Simulation summary

Crystal; Symmetry; Theory; Result
CoPt2Ni; P4/mmm, no. 123; PBEsol; formation energy from the elements -0.1 eV atom⁻¹
Ti3HfCN3; P4/mmm, no. 123; PBEsol; DOS near EF (about ±0.2 eV) 0.374 states/eV per atom